Simulation summary

With rVV10, we obtain for ScPoBr (Pmmn) (remark: doubtful: the gap is so narrow that the bands may be crossed or inverted) a theoretical band gap of 0.1 eV.
Calculations on an isolated sheet of Zr$_{3}$TiSe$_{8}$ (R$\bar{3}$m, no. 166) (layer count 2) with DFT (r2SCAN) yield an E$_{vac}$ − E$_{VBM}$ of 5.8 eV.